First-principles data

* organosilicate glass (SiCOH) with CH2 as a quarter of its bridges (modelled as Si32C16O48H32), reaction Si-C + H2O → Si-OH + H-C of one molecule with one Si-C bond, at one 1.84 Å bond picked for a low transition state, with the attacked Si bonded to 2 O and 2 C, and the leaving C to 2 H and 2 Si at angles of 105°, 113° and 122° to the bond: PBE0-D3(BJ) on r2SCAN+rVV10 geometries (remark: the glass is a bond-switching model) theoretical Γ-point band gap of the cell before the molecule is introduced 7.01 eV, theoretical Eg (supercell, Γ, pre-reaction complex) 6.96 eV, theoretical band gap Eg at Γ for the transition structure 6.50 eV, theoretical zone-center band gap of the reacted supercell 7.00 eV
* gas-phase dissociative ionization e⁻ + SiMe3(acac) → SiMe2(acac)⁺ + CH3 + 2 e⁻, acac: acetylacetonato: B2GP-PLYP-D3(BJ)//ωB97X-D3(BJ) (remark: not checked against measurements) thermochemical threshold Eth(0 K) 7.19 eV
* gaseous BCl3(OH2), name: aquatrichloroboron: ωB97X-D3(BJ) shortest B–Cl bond length (central atom to ligand) 1.800 Å, maximum B–Cl distance (central atom to ligand) 1.820 Å, interatomic distance d(B-O) 1.672 Å, smallest ∠(Cl–B–Cl) 114 °, largest ∠Cl–B–Cl 117 °, smallest angle subtended at boron by its chlorine and oxygen neighbours 103 °
* In2O3 with an amorphous structure, In atom (neighbours O at 2.05, 2.08, 2.12 and 2.33 Å; nearest metal In at 3.26 Å; 2.1 Å from the defect) with the most spin in its sphere at an O vacancy holding one H (charge 0; as H on metal; the missing O was bonded to 3 In; nearest metals In at 1.6 Å, In at 2.1 Å, In at 2.4 Å, In at 3.1 Å and In at 3.8 Å): r²SCAN (remark: a learned potential made the glass; this form is never the stable one in HSE06) Ns↑ − Ns↓ in the atom's PAW sphere 0.054 electrons, spin-up minus spin-down p occupancy of the atom's PAW sphere 0.057 electrons, d-orbital spin population in the atom's PAW sphere 0.008 electrons
* freestanding Hf0.5Zr0.5O2 membrane with (010) faces and 6 cation layers, derived from the polar oIII polymorph (Pca2_1), polar c axis, alternating Hf and Zr planes, 1×2 supercell, clean surfaces: r2SCAN+rVV10 (remark: not checked against measurements; it may have no barrier to the lower form; only metastable; the k-mesh can miss a band edge) χ (bulk CBM, two-surface average) 3.15 eV
* reaction HCN* → CN* + H* on Si-terminated ZrSi2(021) (axes c < a < b): r2SCAN+rVV10//rev-vdW-DF2 (remark: not checked against measurements) reaction energy with each species adsorbed separately -0.19 eV
* amorphous ternary oxide containing indium and gallium in a mole ratio of 1 to 5, O atom (bonded to 1 In and 3 Ga; 3.40 Å from the defect) at interstitial H (charge -1; as H on metal; nearest metals Ga at 1.7 Å, In at 2.0 Å, Ga at 3.1 Å, Ga at 3.2 Å and Ga at 3.2 Å): LAK on r2SCAN geometries (remark: such values missed their lab check; a learned potential made the glass; usually not the lowest form at this charge; includes a lasting rearrangement of the glass) ¹⁷O quadrupolar coupling constant C_Q -1.88 MHz
* amorphous-phase SrTiO3, reaction Ti-O + H2O → Ti-OH + H-O of one molecule with one Ti-O bond, at a single typical bond 1.87 Å long, where the attacked titanium has 4 Ti–O bonds and the leaving oxygen has 2 O–Ti and 2 O–Sr bonds, the reacting one at 89°, 91° and 136° to the others: rev-vdW-DF2 on r2SCAN+rVV10 geometries (remark: the same calculation in r2SCAN+rVV10 missed its lab check on reaction energies; a learned potential made the glass; other bonds change too; the search is unsure in glasses with a metal) ΔEr with respect to the isolated gas molecule and the empty glass host (exothermic if < 0) -0.15 eV
* Ti5Si3 (P6_3/mcm), Si excess of 0.2 at.%: PBEsol + transition-state theory with r2SCAN vibrations (remark: the same calculation in r2SCAN missed its lab check on diffusion in compounds; a lower path may exist) diffusion activation energy Q of Ti in the c direction at 300 °C (net atomic transport, not tracer) 3.82 eV, log₁₀(Dc / cm² s⁻¹) for net Ti transport at 100 °C (non-tracer) -50.2, log₁₀(Dc / cm² s⁻¹) for net Ti transport at 300 °C (non-tracer) -32.9, log₁₀(Dc / cm² s⁻¹) for net Ti transport at 400 °C (non-tracer) -27.9
* the gas-phase reaction SiHCl3 → SiHCl2 + Cl: r2SCAN+rVV10//PBE0-D3(BJ) (remark: not checked against measurements) molar reaction enthalpy at 298 K 450.6 kJ/mol
* gaseous WCl4, name: tungsten tetrachloride: ωB97M-V without VV10//ωB97X-D3(BJ) (remark: not checked against measurements) mean electronic polarisability at zero frequency 15.3 Å³
* the reaction SiH3SiH* → SiH3* + SiH* on Ni/Si-terminated NiSi(111): RPBE//rev-vdW-DF2 (remark: not checked against measurements) reaction energy with each species adsorbed separately -0.97 eV
* the fourth transition state in the aqueous cleavage of the Si-O bond of Si(NHSiH3)2(OH)-OSiH3 (a cluster model of silicon oxynitride) by HF with H3O⁺, 3 further explicit waters, etchant at 1 mol/L, its parts already together, associative path; at this point: 2 H transfers: B3LYP-D4/C-PCM internuclear distance of the scissile Si–O bond to the leaving group 1.836 Å, magnitude of the imaginary vibrational frequency 510 cm^-1
* clean Mo(110), reacted Mo(NtBu)2(NMe2)2 (split into C10H24MoN3 (on Mo) and C2H6N (on Mo)), surface coverage 0.65 nm⁻²: r2SCAN on r2SCAN+rVV10 geometries (remark: other products may be lower) work function (WF) of the surface with the adsorbed species 3.06 eV
* bare amorphous InGaZnO4, reacted Si2H6 (split into H3OSi (with O from the slab, with no bond to the surface) and SiH3 (on O)), coverage 0.86 per nm²: r2SCAN on r2SCAN+rVV10 geometries (remark: one small patch, and a learned potential made the glass; other products may be lower) vacuum-level shift upon adsorption (vs. the adsorbate-free surface) -0.39 eV
* PtAl2 (Fm-3m), fluorite lattice, pulled along [110], free to deform laterally and in shear: RPBE (remark: not checked against measurements; in r2SCAN an instability sets in before the peak) engineering strain corresponding to the ideal tensile strength 21.2 %
* isolated neutral Zn–Br diatomic system, lowest state found, φ defined by V(r) = (Z_1Z_2e²/4πε_0r)φ(r): scalar-relativistic r2SCAN (remark: not checked against measurements) interatomic screening function at 2 Å separation -0.000195, interatomic screening function at 2.2 Å separation -0.000293
* a-InGaZnO (In:Ga:Zn = 4:2:3), Ga atom (neighbours O at 1.84, 1.85, 1.90 and 1.90 Å; nearest metal In at 3.07 Å), undefected host, quenched structure no. 3: r2SCAN ΔSCF (remark: not checked against measurements; a learned potential made the glass) Ga 2p binding energy relative to the average for gallium in the defect-free film -0.08 eV
* HCl adsorbed on fluorinated α-Al2O3(0001), with 15.3 bridging F per nm², coverage 0.73 per nm², intact: r2SCAN+rVV10 (remark: not checked against measurements) ΔE_ads (negative means binding) -0.15 eV
* O-precovered Ru(0001) (0.25 ML, hcp sites, 2×2), surface Ru atom (bonded to 9 Ru, and to N of the adsorbate; 1.2 Å below the adsorbate-free surface's top heavy atom) beside intact adsorbed benzotriazole, surface coverage 0.99 nm⁻²: r2SCAN+rVV10 shortest Ru-Ru bond distance 2.56 Å, Ru-Ru bond length (max) 2.75 Å, ruthenium–nitrogen bond distance to the adsorbate 2.05 Å
* decomposition CH3O* → CH3* + O* over Si-terminated PtSi(011), indexed with b < a < c: optB88-vdW//rev-vdW-DF2 (remark: not checked against measurements; the surface itself rearranges) reaction energy with each species adsorbed separately -0.58 eV
* Mo((CH3)3CN)(N(CH3)2) adsorbed on Si-terminated Mo5Si3(110): rev-vdW-DF2 (remark: a ligand is bound by another atom than usual) shortest adsorbate-to-substrate Mo–Si bond distance 2.35 Å, shortest Mo-Mo bond length at the adsorbate/surface interface 2.63 Å, shortest adsorbate-to-substrate N–Mo bond distance 2.12 Å, d_max(C-C) within the adsorbate 1.54 Å, Mo–N bond length in the adsorbate 2.16 Å, d_max(C-N) within the adsorbate 1.50 Å
* GaN (F-43m), Fe on Ga's site at the intrinsic stacking fault on (111), charge 0: r²SCAN (remark: not checked against measurements) E_seg at the site nearest the fault plane, negative for binding 0.008 eV, segregation energy at the lowest-energy site near the fault (negative = bound) -0.003 eV, Δγ per 1% of sites (dilute random solution estimate) 0.2 mJ/m²
* t-ZrO2, zirconium-site nickel (NiZr), under the most favourable growth conditions for the dopant, Δμ_Ni = -1.31 eV and Δμ_Zr = -8.96 eV relative to the elemental phases: r2SCAN with HSE06 band edges (remark: not checked against measurements) defect formation energy ΔHD,q (q = -1, EF = EV) 4.41 eV, defect formation energy ΔHD,q (q = -2, EF = EV) 6.73 eV, defect formation energy ΔHD,q (q = -3, EF = EV) 11.56 eV, defect formation energy ΔHD,q (q = -4, EF = EV) 16.75 eV, formation energy for EF in the middle of the band gap 1.02 eV
* otherwise H-passivated Si(110) surface, reaction BH2* + H* → BH* + H2(g) (elimination from an adsorbed fragment; the group's H leaves with the other site's H, and its B atom bonds to that site) at two bonded surface atoms (Si-BH2 and Si-H), periodic cell with a 1.25 nm² cross section: RPBE//r2SCAN+rVV10 (remark: not checked against measurements) reaction energy to the separated products 1.61 eV, reaction energy (to the adsorbed products, before desorption) 1.62 eV, gaseous product desorption energy -0.01 eV
* a-SiO2 after densification, one NH3 molecule, single-cell bottleneck in a ring containing 8 silicon and 8 oxygen atoms, center-to-nearest-atom distance 1.74 Å in the pristine glass, closest approach 1.82 Å between H and O: rev-vdW-DF2 on r2SCAN+rVV10 geometries (remark: not checked against measurements; the glass is a bond-switching model; one of the path's saddles is unconfirmed, so the barrier may be too low; a lower path may be missing) permeation energy barrier ΔE_perm (top of the easiest pathway through the glass, with the free gas as zero) 1.04 eV, Ea for diffusion (highest transition state on the easiest route through the glass vs. the most stable site) 1.55 eV
* conversion of [Mg(H2O)6]²⁺ to the neutral complex [Mg(SO4)(H2O)5] in aqueous solution by uptake of SO4²⁻ and loss of H2O, ligand, in any protonation state: sulfate: r2SCAN-D4/SMD//B3LYP-D4 with no outer waters (remark: the same calculation in ωB97M-V/SMD missed its lab check; the method's mean absolute error on like measurements is 8.8 log units) log K for binding at 25 °C 9.6
* gas-phase dissociative electron attachment e⁻ + AlH2(nBu) → AlH(nBu) + H⁻: CCSD(T)//ωB97X-D3(BJ) (remark: not checked against measurements) thermochemical threshold Eth(0 K) 2.90 eV
* Ti vacancy in a stack of monoclinic ZrO2(010) between TiN(001) electrodes with 5.5 more O per nm², at a depth of 4.3 Å into the electrode from interface 1, bonded to 6 N, 9.2×10¹³ cm⁻²: PBEsol (remark: one site in one model; not checked against measurements) formation energy at the electrode's Fermi level (against hcp Ti) 3.95 eV
* gas-phase dissociative ionization e⁻ + P(NMe2) → P + NMe2⁺ + 2 e⁻: r2SCAN-D4//ωB97X-D3(BJ) (remark: not checked against measurements; a ground state's spin is unsure; the ion is taken intact, though it has a lower isomer) thermochemical threshold Eth(0 K) 11.28 eV
* tungsten (110) surface with an ordered (2×1) oxygen adlayer in three-fold hollows at half-monolayer coverage, reaction H2 → H* + H* (on the surface's metal atoms), surface cell area 1.13 nm², p = 10 Pa: transition-state theory on rev-vdW-DF2//r2SCAN+rVV10 (remark: r2SCAN+rVV10 missed its lab check on barriers; assumes that the H is carried off) log10 of the net rate per site in s⁻¹ at 150 °C, for this reaction in the absence of competing ones 2.5, log10 of the net rate per site in s⁻¹ at 250 °C, for this reaction in the absence of competing ones 2.8, log10 of the net rate per site in s⁻¹ at 350 °C, for this reaction in the absence of competing ones 3.0, log10 of the net rate per site in s⁻¹ at 450 °C, for this reaction in the absence of competing ones 3.1
* reaction Al(CH3CH(CH2)CH3)(iPr-amd)* → Al(CH3CH(CH2)CH3)* + iPr-amd* on Al/Co-terminated CoAl(110), iPr-amd: N,N'-diisopropylacetamidinate: RPBE//rev-vdW-DF2 reaction barrier measured from the adsorbed reactant 0.77 eV